We ran optB88-vdW//rev-vdW-DF2 on the reaction Mo(CO)2* → Mo(CO)* + CO* on Mo(110) precovered with 10.7 N per nm² (1.12 nm² cell) (remark: the same calculation in rev-vdW-DF2 missed its lab check on clean surfaces' barriers; the layer has a lower arrangement that the search missed; the barrier may be too high, as the path starts above the reactants' lowest state; the surface itself rearranges; the layer rearranges into a higher form than its reference, and a lower one may exist; the clean surface's value is doubtful) and found that its transition-state energy relative to that on the clean surface, both referenced to the gas phase is 2.14 eV.

We ran optB88-vdW//rev-vdW-DF2 on HF* dissociation into F* and H* on CO-covered Ru(0001) (CO coverage 3.9 nm⁻²) (simulation cell of 1.02 nm² in the surface plane) (remark: the same calculation in rev-vdW-DF2 missed its lab check on clean surfaces' barriers; it binds differently on the clean surface) and found that its transition-state energy relative to that on the clean surface, both referenced to the gas phase is -0.02 eV.